When a 2D sheet of Sb₆S₄Te₅ (Cm, monoclinic) (1 layer thick) is calculated with r2SCAN+D3(BJ), the electron effective mass is 0.17 m_e.